First-principles data

| compound | system | theory | remark | quadrupole coupling C_Q of ¹¹⁵In [MHz] | field-gradient asymmetry η |
|---|---|---|---|---|---|
| reduced-density amorphous InGaZnO4 (ρ = 5.53 g cm⁻³) | In atom (with a share of the trapped electrons; neighbours O at 2.07, 2.28, 2.29 and 2.37 Å; nearest metal Zn at 2.73 Å; 2.83 Å from the defect) at interstitial H (charge -1; as a hydroxyl; nearest metals Zn at 2.4 Å, Ga at 2.4 Å, Ga at 2.5 Å, Ga at 2.6 Å and In at 2.7 Å) | HSE06 on r²SCAN geometries | such values missed their lab check, which had only other elements; a learned potential made the glass; metals trap two of the electrons, and in HSE06 such forms are almost never as stable as charge +1; includes a lasting rearrangement of the glass | -359 | 0.21 |